## Sc₂O₂Se (P6₃/mmc)
DFT-r2SCAN results
crystal density: 4.66 g cm⁻³
energy relative to competing phases: 0 meV per atom
cohesive energy: 6.48 eV per atom

## Fe₇Co (Im3̄m)
r²SCAN+rVV10 results
net magnetic moment μ: 2.52 Bohr magnetons per atom